We ran PBEsol on CaGeHfO5 (#15) (+3% biaxial (001) strain at constant perpendicular cell length) (remark: without LO-TO splitting) and found that its maximum zone-center phonon frequency (no LO-TO splitting) is 823 cm-1.